Formula & Symmetry & Case & Theory & Remark & Result \\
\hline
tetragonal MgSe$_{4}$SnZn$_{2}$ & I-42m, #121 & - & DFT-HSE06 & doubtful: the cell and its end members may not have kept one structure & mixing energy relative to Zn$_{3}$SnSe$_{4}$ and Mg$_{3}$SnSe$_{4}$ in the I-42m structure 11.91 meV/atom \\
2H-NbTe$_{2}$ & P6$_{3}$/mmc, #194 & neutral Nb vacancy defect (VNb), 24-atom supercell, Te-rich conditions & rVV10 & - & formation energy 1.03 eV \\
monoclinic Hf$_{3}$N$_{6}$NbSc$_{2}$ & C2/m, #12 & - & vdW-DF2 & - & electronic DOS in a window of about ±0.4 eV centered on the Fermi energy 0.266 states/eV per atom \\
LiC2HO2 & P-1 & (010) surface, 14.1 Å film & r²SCAN+rVV10 & doubtful: it includes the strain energy of another functional's geometry & surface formation energy 0.42 J m⁻² \\
cubic K$_{2}$NbO$_{6}$Ru & Fm-3m, #225 & neutral interstitial H (H$_{\mathrm{i}}$), 40 atoms/cell & AM05 & - & electronic DOS in a window of about ±0.4 eV centered on the Fermi energy 0.470 states/eV per atom \\
BiIn3Te6 & P21/m & - & rVV10 & - & bulk modulus B$_{0}$ 26 GPa \\
monoclinic Ni$_{8}$P$_{2}$Sc & C2/m, #12 & (001) face, t$_{film}$ = 20.2 Å & vdW-DF3-opt1 & - & work function 4.88 eV \\
Pt4Ag & - & (101) film, about 10 Å thick ({531} on the underlying cubic axes), with Rh for the outermost Pt & DFT-r2SCAN & doubtful & magnetization M 0.37 μB/atom \\
Mn3Co4Ga & I4/mmm & (100) surface, 4.0 Å film & r²SCAN+rVV10 & doubtful: it includes the strain energy of another functional's geometry & surface formation energy 2.34 J m⁻² \\
W2S3Se & Pc & - & HSE06+D3 & - & lattice constant a 6.652 Å; cell length b 6.347 Å; cell parameter along the c axis 5.499 Å; calculated density 8.076 g/cm³; mean nearest-neighbour (NN) spacing 2.409 Å; lattice parameter β (conventional cell) 105.9 deg \\
VRuFePt & Pmmm & neutral V-on-Fe antisite, 32-atom cell & DFT-r2SCAN & doubtful & average outward displacement of the defect's nearest neighbors 0.013 Å; largest host-atom relaxation distance 0.175 Å \\
tetragonal CoFeZr$_{4}$ & I422, #97 & neutral Fe vacancy defect (VFe), 24 atoms/cell & BEEF-vdW & - & electronic DOS in a window of about ±0.4 eV centered on the Fermi energy 1.214 states/eV per atom \\